{"formula": "the reaction O3* → O2* + O* on Ru(10-15) precovered with 1.2 dmpd per nm²", "case": "1.69 nm² cell, dmpd: 2,4-dimethylpentadienyl", "xc": "r²SCAN+rVV10//rev-vdW-DF2", "remark": "the same calculation in rev-vdW-DF2 missed its lab check on clean surfaces' barriers; no saddle was found on the path", "maximum energy along the proposed reaction path, relative to the gas-phase reactant [eV]": -4.39}